zinc-blende AlP (F-43m), As on P's site, neutral; PBEsol; on-site IFC of As (isotropic): 11.4 eV/Å²